Calculated properties

Calculations on a chlorine–vacancy defect pair (Cl_Se–V_Se) in 2H-WSe2 (2H polytype, at the measured lattice, charge +1, C3v symmetry) with DFT-HSE06 yield an interatomic distance d_Cl–W from the defect Cl, averaged over 3 adjacent W atoms of 2.409 Å. Calculations on Mn on Zr's site in monoclinic ZrO2 (space group P21/c) (charge +2, spin 1/2, about C1 symmetry, nucleus: O with 3 Zr at 2.16 to 2.23 Å, 2.96 Å from the atom with the most spin) with DFT-HSE06 (remark: the ground state is unsure; may be spin-contaminated) yield a ¹⁷O isotropic hyperfine coupling constant of 49.0 MHz, a ¹⁷O dipolar hyperfine coupling T (A∥ = a_iso + 2T) of 120 MHz, a ¹⁷O NQCC of -13.1 MHz, an EFG asymmetry parameter η of 0.03, a spin density integrated over the atom's Voronoi cell of -0.792 electrons and a s-projected spin magnetization within the atom's PAW sphere of -0.012 electrons.